Computed values

Task: estimate the DFT-r2SCAN result for tetragonal Cu2MgGeSe4 (space group I-42m).
Answer: r2SCAN-calculated ε_inf 9.51

Q: What does DFT-r2SCAN give for monoclinic CdSe2O5 (space group C2/c)?
A: The r2SCAN-calculated ε_inf is 3.55.

Task: estimate the DFT-r2SCAN result for tetragonal Ga2SiTe (space group I-42d).
Answer: r2SCAN-calculated ε_inf 12.30

Task: estimate the DFT-r2SCAN result for orthorhombic CuMgVO4 (space group Cmcm).
Answer: r2SCAN-calculated ε_inf 5.44

Q: What does DFT-r2SCAN give for Cd2SeS (space group I-42d)?
A: The r2SCAN-calculated ε_inf is 5.99.

Q: What does DFT-r2SCAN give for orthorhombic Na2CuP (space group Cmcm)?
A: The r2SCAN-calculated ε_inf is 8.89.

Q: What does DFT-r2SCAN give for orthorhombic K2CuTaSe4 (space group Fddd)?
A: The r2SCAN-calculated ε_inf is 4.73.

Q: What does DFT-r2SCAN give for AgCuAl2O4 (space group P-6m2)?
A: The r2SCAN-calculated ε_inf is 5.30.

Task: estimate the DFT-r2SCAN result for CuHg2AlS4 (space group I-4).
Answer: r2SCAN-calculated ε_inf 8.31

Task: estimate the DFT-r2SCAN result for AuInSe2 (space group Cc).
Answer: r2SCAN-calculated ε_inf 7.34

Q: What does DFT-r2SCAN give for orthorhombic ZnCrO4 (space group Cmcm)?
A: The r2SCAN-calculated ε_inf is 4.42.

Task: estimate the DFT-r2SCAN result for MgZnS2 (space group P-4m2).
Answer: r2SCAN-calculated ε_inf 4.54

Q: What does DFT-r2SCAN give for Au4(SO4)Te (space group P213)?
A: The r2SCAN-calculated ε_inf is 10.52.

Task: estimate the DFT-r2SCAN result for ZnGa2GeN4 (space group I-42m).
Answer: r2SCAN-calculated ε_inf 5.59

Q: What does DFT-r2SCAN give for Mg2ZnS3 (space group Cmc21)?
A: The r2SCAN-calculated ε_inf is 4.23.

Task: estimate the DFT-r2SCAN result for Sr2SiS4 (space group P21/m).
Answer: r2SCAN-calculated ε_inf 4.43

Q: What does DFT-r2SCAN give for cubic Mg3HgSe4 (space group P-43m)?
A: The r2SCAN-calculated ε_inf is 5.33.

Task: estimate the DFT-r2SCAN result for orthorhombic La3InO6 (space group Cmc21).
Answer: r2SCAN-calculated ε_inf 4.21

Q: What does DFT-r2SCAN give for Mg2Cd2Te3Se (space group P-4m2)?
A: The r2SCAN-calculated ε_inf is 5.97.

Task: estimate the DFT-r2SCAN result for hexagonal K2Si4O9 (space group P63/m).
Answer: r2SCAN-calculated ε_inf 2.62

Q: What does DFT-r2SCAN give for orthorhombic ZnGeAsP (space group I212121)?
A: The r2SCAN-calculated ε_inf is 11.81.

Q: What does DFT-r2SCAN give for PKU-5 (Al4B6O15)?
A: The r2SCAN-calculated ε_inf is 2.58.

Task: estimate the DFT-r2SCAN result for BeCdGe2P4 (space group I-4).
Answer: r2SCAN-calculated ε_inf 10.36

Q: What does DFT-r2SCAN give for tetragonal NaInTe2 (space group I4/mcm)?
A: The r2SCAN-calculated ε_inf is 8.19.